{"compound": "OH-terminated m-HfO2(-111) (terminal OH: 2.3 nm⁻², bridging OH: 2.3 nm⁻²)", "system": "surface O atom (bonded to 2 Hf, and to Ta of the adsorbate; 0.6 Å below the adsorbate-free surface's top heavy atom) beside intact adsorbed TaCl5, coverage 0.76 per nm²", "method": "r2SCAN on r2SCAN+rVV10 geometries", "remark": "a bond of the surface opens", "Q_Bader of O (ground state) [e]": -1.20, "Bader charge on O in the core-hole state, including the charge of the hole [e]": -0.76}
{"compound": "clean α-Al2O3(0001)", "system": "surface O atom (bonded to 3 Al, and to Nb of the adsorbate; 0.1 Å below the adsorbate-free surface's top heavy atom; O-Al 1.81 to 1.99 Å, O-adsorbate Nb 2.23 Å) beside reacted NbCl5 (split into Cl4Nb (on Al and O) and Cl (on Al)), coverage 0.73 per nm²", "method": "r2SCAN on r2SCAN+rVV10 geometries", "remark": "other products may be lower", "Q_Bader of O (ground state) [e]": -1.57, "Bader charge on O in the core-hole state, including the charge of the hole [e]": -0.94}
{"compound": "HfZrO4", "space_group": "Pc", "system": "F on O's site next to Ga on Hf's site, polar orthorhombic phase, Hf and Zr in alternate (001) planes, charge 0, on the O site with 2 Hf at 2.04 to 2.13 Å and 1 Zr at 2.17 Å", "method": "r2SCAN", "q_Bader(O) for one atom 4.0 Å from the defect center [e]": -1.34, "q_Bader(Zr) for one atom 4.4 Å from the defect center [e]": 2.68, "q_Bader(Hf) for one atom 4.6 Å from the defect center [e]": 2.66, "q_Bader(O) for one atom 4.9 Å from the defect center [e]": -1.34, "q_Bader(O) for one atom 5.5 Å from the defect center [e]": -1.33}
{"compound": "hydroxylated α-cristobalite SiO2(101) (single silanols, 4.9 OH/nm²)", "system": "surface O atom (bonded to Si, and to Zn of the adsorbate; 0.3 Å below the adsorbate-free surface's top heavy atom) beside the adsorbed product of the step O-SiMe3* + ZnEt2 → O-ZnEt* + SiMe3Et (earlier: SiMe3(NMe2) binds at O-H and loses NMe2 as HNMe2), coverage 0.61 per nm²", "method": "r2SCAN on r2SCAN+rVV10 geometries", "remark": "the product may have lower forms", "Q_Bader of O (ground state) [e]": -1.48, "Bader charge on O in the core-hole state, including the charge of the hole [e]": -0.83}
{"compound": "zincite (ZnO)", "system": "Ag(Zn)–V(O) center, charge +1", "method": "r2SCAN", "q_Bader(O) for one atom 3.6 Å from the defect center [e]": -1.26, "q_Bader(O) for one atom 3.7 Å from the defect center [e]": -1.26, "mean Bader charge per atom for 2 O atoms lying 3.8 Å from the defect center [e]": -1.26}
{"compound": "bare Cu(111)", "system": "O atom (bonded to 3 Cu of the surface) of reacted O3 (split into O2 (on Cu) and O (on Cu)), coverage 1.14 per nm²", "method": "r2SCAN on r2SCAN+rVV10 geometries", "remark": "other products may be lower", "Q_Bader of O (ground state) [e]": -0.95, "Bader charge on O in the core-hole state, including the charge of the hole [e]": -0.71, "Bader electrons gained by the adsorbate upon core-hole creation (overestimates the charge transfer)": 0.78}
{"compound": "amorphous InGaZnO4 with 6.9 OH groups/nm²", "system": "O atom (in CO; bonded to C, and to Zn of the surface) of reacted CO (turned into CHO2 (with OH from the slab, on In and Zn)), coverage 0.86 per nm²", "method": "r2SCAN on r2SCAN+rVV10 geometries", "remark": "one small patch, and a learned potential made the glass; the surface is metastable, as it has a lower form; other products may be lower", "Q_Bader of O (ground state) [e]": -1.23, "Bader charge on O in the core-hole state, including the charge of the hole [e]": -0.72, "Bader electrons gained by the adsorbate upon core-hole creation (overestimates the charge transfer)": 0.46}
{"compound": "Si(111), with one H on each top Si atom", "system": "O atom (in H2O4Ru; bonded to Ru, and to 2 Si of the surface; one of 2 alike) of reacted RuO4 (split into Ru (on Si), 2 × OH (with H from the slab, on Si) and 2 × O (on Si)), coverage 0.87 per nm²", "method": "r2SCAN on r2SCAN+rVV10 geometries", "remark": "other products may be lower", "Q_Bader of O (ground state) [e]": -1.58}
{"compound": "clean anatase-TiO2(001) slab", "system": "surface O atom (bonded to 3 Ti; 2.5 Å below the surface's top heavy atom; one of 9 alike)", "method": "r2SCAN on r2SCAN+rVV10 geometries", "remark": "the real surface's full reconstruction is left out", "Q_Bader of O (ground state) [e]": -1.15, "Bader charge on O in the core-hole state, including the charge of the hole [e]": -0.75}
{"compound": "bare GaAs(110)", "system": "O atom (bonded to C, and to Ga of the surface) of intact adsorbed acetic acid, coverage 0.74 per nm²", "method": "r2SCAN on r2SCAN+rVV10 geometries", "Q_Bader of O (ground state) [e]": -1.26}
{"compound": "half-monolayer (2×1) phase of O in triply coordinated sites on Mo(110)", "system": "O atom (bonded to C, and to 2 Mo of the surface) of intact adsorbed tricarbonyl(1,3-cyclohexadiene)ruthenium, coverage 0.89 per nm²", "method": "r2SCAN on r2SCAN+rVV10 geometries", "remark": "at best metastable, as a reacted form is lower", "Q_Bader of O (ground state) [e]": -1.14, "Bader charge on O in the core-hole state, including the charge of the hole [e]": -0.76, "Bader electrons gained by the adsorbate upon core-hole creation (overestimates the charge transfer)": 0.83}
{"compound": "Ti3AlC(001)/a-HfO2/Ti3AlC(001) stack", "system": "O atom (bonded to 3 Hf at 2.06 to 2.07 Å; 2.4 Å from the defect's centre; 3.9 Å into the amorphous HfO2 from the electrode's outer plane) at an O vacancy (1.8 Å into the amorphous HfO2 from the electrode's outer plane) in a stack", "method": "r2SCAN", "remark": "one small model of the interface; the stack's own moments are left out", "topological (Bader) charge of O in the ground state [e]": -1.33, "number of electrons gained by the core-ionized atom in bands within ~1 eV of EF": 0.00}
{"compound": "tetragonal rutile SnO2", "system": "point defect Ta(Sn), charge +1, atom: O with 1 Ta at 2.00 Å and 2 Sn at 2.11 to 2.12 Å, 2.0 Å from the defect", "method": "r2SCAN", "QTAIM atomic charge of O in the ground state [e]": -1.26, "O Bader charge variation ΔQ with respect to the perfect lattice [e]": 0.03}
{"compound": "(2×2) phase of fcc-site O on Ir(111) at 1/4 ML coverage", "system": "O atom (bonded to C, and to Ir of the surface) of intact adsorbed HCOOH, coverage 0.98 per nm²", "method": "r2SCAN on r2SCAN+rVV10 geometries", "Q_Bader of O (ground state) [e]": -1.16, "Bader charge on O in the core-hole state, including the charge of the hole [e]": -0.71, "Bader electrons gained by the adsorbate upon core-hole creation (overestimates the charge transfer)": 0.55}
{"compound": "monoclinic ZrO2", "space_group": "P21/c", "system": "Al(Zr)–V(O) center, charge -1, on the O site with 4 Zr at 2.15 to 2.27 Å", "method": "r2SCAN", "remark": "the vacancy's electrons may be shared out unevenly", "q_Bader(O) for one atom 3.5 Å from the defect center [e]": -1.37, "q_Bader(Zr) for one atom 3.5 Å from the defect center [e]": 2.65}
{"compound": "monoclinic HfO2(010) slab contacted on both sides by TiN(001)", "system": "O atom (bonded to 3 Hf at 2.04 to 2.15 Å; 3.1 Å from the defect's centre; 4.4 Å into the monoclinic HfO2(010) from the electrode's outer plane) at an O vacancy (4.3 Å into the monoclinic HfO2(010) from the electrode's outer plane) in a stack", "method": "r2SCAN", "remark": "one small model of the interface; the stack has a lower, rebuilt form; includes a wider rearrangement of the stack", "topological (Bader) charge of O in the ground state [e]": -1.38}